| Compound | Case | Theory | Remark | Result |
|---|---|---|---|---|
| S incorporated at one Si lattice site in the surface plane of NiSi(010) with mixed Ni–Si termination | shortest axis b, longest axis c | rev-vdW-DF2 | - | height of S relative to the top atomic plane of the clean surface 0.22 Å; S offset from the lattice site 0.24 Å; distance between S and the closest Ni atom 2.17 Å; Bader charge on S -0.53 e; maximum host-atom displacement Δr_max 0.13 Å |
| S at one N site 2.1 Å deep in the TiN(100) slab | - | rev-vdW-DF2 | - | height of S relative to the top atomic plane of the clean surface -2.04 Å; S offset from the lattice site 0.10 Å; distance between S and the closest Ti atom 2.23 Å; Bader charge on S -1.23 e; maximum host-atom displacement Δr_max 0.36 Å |
| one S atom replacing one Al atom 2.9 Å under the Al-terminated (100) face of NiAl | - | rev-vdW-DF2 | run without spin, though it may be magnetic | height of S relative to the top atomic plane of the clean surface -3.30 Å; S offset from the lattice site 0.45 Å; distance between S and the closest Ni atom 2.25 Å; distance between S and the closest Al atom 2.48 Å; Bader charge on S -0.98 e; maximum host-atom displacement Δr_max 0.82 Å |